DFT results

GdH3 in P63/mmc, -2% biaxial strain in the (0001) plane; HSE; net spin moment 1.75 μB/atom